second intermediate in the aqueous oxidation of the Si-P bond of SiH2(OH)-PH2 (a cluster model of phosphorus-doped silicon) by H2SO5, 3 further explicit waters, etchant at 1 mol/L, its parts already together, multistep oxidation; at this point: with the bond whole after the oxidant has split | B3LYP-D4/C-PCM | Si–P distance to the leaving group 2.298 Å